compound & space group & experimental value & method & remark & formation energy from the elements [eV atom⁻¹] \\
\hline
InGeSb & P2$_1$3, No. 198 & - & optB88-vdW & doubtful: it includes the strain energy of another functional's geometry & 0.21 \\
Zn$_5$Ga & P$\bar{3}$m1, No. 164 & - & DFT (r2SCAN) & - & 0.06 \\
Co$_2$IrNb & P4/mmm, No. 123 & - & r2SCAN+rVV10 & - & -0.20 \\
Pt$_3$Fe$_2$Mn & P2/m, No. 10 & - & DFT (PBEsol) & not the ground state & -0.21 \\
chalcopyrite AgGaS2 & I-42d & formation enthalpy = -302.8 kJ/mol (298 K, EMF) & MACE-MPA-0 (machine-learned potential) & - & -0.53 \\
VTiGe & Pmm2, No. 25 & - & rSCAN & doubtful: it includes the strain energy of another functional's geometry & -0.50 \\
Mo$_2$GeSi$_3$ & Amm2, No. 38 & - & MS-PBEl & - & -0.37 \\
Pt$_2$RhTa & P4/mmm, No. 123 & - & DFT (LDA) & - & -0.71 \\